Compound	Symmetry	Case	Theory	Average distance from Ge to its 4 nearest neighbors [angstrom]	Average distance from Si to its 4 nearest neighbors [angstrom]
ordered ZnSi0.5Ge0.5P2	Pm, monoclinic	1/1 superlattice	r2SCAN meta-GGA	2.386	2.316